Calculated properties

Fe5Pt3Ni2 (P4/mmm), at 5 GPa
functional: PBE
net spin moment: 1.58 μB per atom